DD-RSH-CAM predicts that an Er substitutional on Cd in greenockite (CdS) has a shortest Er–S bond length, q = +1 of 2.59 angstrom and an off-centre displacement of the Er atom at charge +1 of 0.06 angstrom.

DD-RSH-CAM gives Er on Sb's site in stibnite Sb2S3 (space group Pnma) (on the 4c site with 5 S neighbours at a mean 2.70 Å) a shortest Er–S bond length, q = +2 of 2.69 angstrom, an off-centre displacement of the Er atom at charge +2 of 0.88 angstrom, a shortest Er–S bond length, q = 0 of 2.75 angstrom, an off-centre displacement of the Er atom at charge 0 of 0.43 angstrom, a shortest Er–S bond length, q = -2 of 2.75 angstrom and an off-centre displacement of the Er atom at charge -2 of 0.42 angstrom.